When 2H-SnS₂ (space group P-3m1) (ε_biax = -2% in the (0001) plane) is calculated with PBE+D3 (remark: doubtful), the hole mass (harmonic mean over directions) is 1.327 m_e.